Computed values

Crystal	Space group	Case	Functional	Remark	Result	observed
CrO2	#62	-	r²SCAN	-	magnetization M 0.7 μB per atom	CrO2 (rutile, P42/mnm): saturation moment per atom = 0.667 μB
AuAsSe	Pca21	-	r2SCAN+D4	-	formation energy -0.1 eV per atom	-
InCdAgPo3	#8	-	r²SCAN	-	magnetization M 0.0 μB per atom	-
In2AsP	I-42d	-	HSE06+D3	-	magnetization M 0.0 μB per atom	-
orthorhombic-I ZrO2	-	-	r2SCAN+rVV10	-	shear modulus G 113 GPa; elastic modulus (E) 291 GPa	ZrO2 (monoclinic, P21/c): shear modulus = 96 GPa (polycrystal, 298 K); ZrO2 (phase not stated): Young's modulus = 200 GPa (ceramic, in tension)
Zr5Cd3	P4/mmm	(001) surface	r²SCAN	-	surface formation energy 1.3 J/m^2	-
Sc2Sn5	Pmmn	-	GGA-PBEsol	-	mass per unit volume 6.91 g/cc; E_hull (compound itself excluded from the hull) 1 meV atom⁻¹; density of states at the Fermi level 0.41 per eV per atom	-
β-AlF3	-	(010) face	r²SCAN	-	surface formation energy 0.9 J/m^2	-
Ca2SnO4	Pbam	-	Kwant, on bands from HSE06 with spin-orbit coupling	or more, for an indirect gap, without phonons	zero-bias tunneling resistance 5 log₁₀ of Ω cm²	-
Al4C2SeS	#82	-	rev-vdW-DF2	-	mass per unit volume 3.15 g/cc; E_hull (compound itself excluded from the hull) 8 meV atom⁻¹	-
ZnCd2Se3	#44	-	AMSET without the carriers' screening of phonons (r2SCAN's bands fitted to HSE06's, with spin-orbit coupling)	-	fraction of electron scattering due to polar phonons in the pure crystal at 600 K 97 %; ratio of the maximum n-type power factor along the best axis to the worst-axis power factor at the same carrier concentration (AMSET, 600 K) 1.0; AMSET-calculated best-axis power factor (PF) at 600 K, maximized over electron concentration 4.1 μW/(cm K²); AMSET n-type conductivity at 600 K for n = 10¹⁹ cm⁻³ 192 S/cm; AMSET carrier mobility at an n-type doping level of 10¹⁹ cm⁻³ and T = 600 K 120 cm²/(V s)	-
scheelite-type ReRbO4	-	-	HSE	-	calculated energy gap 6.0 eV	-
In2Lu4O9	#165	-	r2SCAN+rVV10	-	magnetization M 0.0 μB per atom	-
Mo4Sr7O19	#12	-	r2SCANh	-	high-frequency dielectric constant 4.36; frequency of the lowest Γ-point optical mode -57 cm-1; highest Γ-point phonon frequency including LO–TO splitting 873 cm-1	-
V2CaO6	#12	-	r2SCANh	-	cell volume per atom 14 Å^3/atom	-
Co9WTi2	#160	-	revTPSS	-	formation energy -0.2 eV per atom	-
Al2ZnGeN4	#121	(110) face	r²SCAN	-	surface formation energy 2.3 J/m^2	-
LiScVO4	Imma	temperature: 300, mass of: Li, mass: 60.0	Boltzmann equation in r2SCAN, with Li's mass set to 60	without scattering by spins	average lattice thermal conductivity at room temperature (BTE, r2SCAN) with the atomic mass of one element changed 4.93 W/m-K; largest eigenvalue of κ_lat (r2SCAN, phonon BTE, T = 300 K, one element's mass altered) 5.28 W/m-K; lattice thermal conductivity along the least conductive direction at room temperature (BTE, r2SCAN, one element's atomic mass modified) 4.48 W/m-K; ratio of maximum to minimum directional lattice thermal conductivity at room temperature from the Boltzmann transport equation with r2SCAN and an altered atomic mass for one element 1.18; κ_lat (avg., isotopically pure, 300 K, r2SCAN-BTE, mass of one element modified) 5.04 W/m-K; κph,a (300 K, r2SCAN BTE, modified mass for one atomic species) 5.28 W/m-K	-
Pd9Mn7	#139	(100) face	r²SCAN	-	surface formation energy 1.7 J/m^2	-
Ta3O7F	#65	-	HSE	-	calculated smallest valence-to-conduction band separation at the same k-point 3.41 eV	-
IrLa6O12	#148	-	r²SCAN	-	mass per unit volume 6.64 g/cc; E_hull (compound itself excluded from the hull) -12 meV atom⁻¹; crystal binding energy relative to isolated atoms 6.54 eV per atom	-
delafossite TaCuN2	-	-	r²SCAN	-	r2SCAN electronic dielectric constant 13.37	-
WTa3	#71	(011) face	r²SCAN	-	surface formation energy 3.0 J/m^2	-
C15 CaPt2	Fd-3m	-	r²SCAN	-	ω_log (r2SCAN) 11.1 meV; λL (clean limit, r2SCAN) 49 nm; intrinsic coherence length ξ0 from r²SCAN 549 nm; r2SCAN-calculated λ × mean-squared phonon energy 79 meV²	-